First-principles data

| formula | case | theory | remark | initial-state adsorption energy E_ads (negative values indicate binding) [eV] | reaction energy ΔE = E(separated products) − E(separated reactants) [eV] | reaction energy to the adsorbed products, referenced to the separated reactants, excluding desorption [eV] | E_des(product) [eV] |
|---|---|---|---|---|---|---|---|
| SiO2(101) (α-cristobalite) with 4.9 F nm⁻² | ligand transfer F* + HfCl4 → Cl* + HfFCl3, which hands Cl to a top Si atom (originally bonded to 3 O and 1 F), 1.63 nm^2 surface supercell | RPBE//r2SCAN+rVV10 | not checked against measurements | 0.31 | 0.28 | 0.64 | -0.36 |